First-principles data

Calculations on ordered PdSi0.75Ge0.25 (Pm) with DFT-r2SCAN (remark: doubtful: it includes the strain energy of another functional's geometry) yield a ΔH_mix relative to PdGe (Pnma) and PdSi (Pnma) of 5.147 meV/atom.